1. TaNbCo₂Si₂ (#115), biaxially strained by -0.75% in the (001) plane: r2SCAN+rVV10 volume 14.4 Å³/atom
2. Al₃As₂Sb (#44), biaxially strained by +4.5% in the (010) plane: M08-HX calculated band gap 3.46 eV
3. ordered GaAs₀.₇₅Sb₀.₂₅ (#160): LDA volume 23.6 Å³/atom
4. MgZn4Se5 (I-4): HSE06 calculated smallest direct gap 2.657 eV
5. LaCuSnS₃ (#11): r²SCAN (remark: doubtful: it relaxed to a cell whose proportions differ from the given one's by over 8%) lowest optical phonon at the zone centre (negative if imaginary) 48.60 cm⁻¹, mean electronic relative permittivity 7.294, long-wavelength refractive index (mean over directions) 2.701
6. HfSi₂GeO₈ (#35), at a pressure of 4.5 GPa: PBEsol volume 9.2 Å³/atom
7. Mg4ZnO5 (I4/mmm), -1.2% biaxial strain in the (001) plane: PBEsol (remark: without LO-TO splitting) highest zone-center phonon 621 cm-1
8. Al2BNP2 (Cm): RPA@r2SCAN formation energy -0.70 eV/atom